With r2SCAN, we obtain for the clean, atomically smooth (321) surface of body-centered cubic molybdenum ((1×1) surface cell) (remark: not checked against measurements) an electron interband reflection coefficient of 0.24.